Calculated properties

Crystal, Symmetry, Functional, per-atom electron population of the occupied Ga(4s) states, EF-referenced center of mass of the occupied Ga 4s partial DOS [eV], per-atom electron population of the occupied Ga(4p) states, EF-referenced center of mass of the occupied Ga 4p partial DOS [eV], per-atom electron population of the occupied As(4s) states, EF-referenced center of mass of the occupied As 4s partial DOS [eV]
Sr2GaAsN, P21/m, r²SCAN, 1.1, -7.36, 2.0, -3.90, 1.6, -11.27